First-principles data

Compound; Symmetry; Functional; Shear modulus [GPa]; Young's modulus [GPa]; Poisson ratio; Density [g/cm³]; Hydrostatic bulk modulus [GPa]; Universal anisotropy index
C3H4AgN3; Pna21, no. 33; r2SCAN+rVV10; 9.8; 26.7; 0.36; 2.94; 24.1; 2.5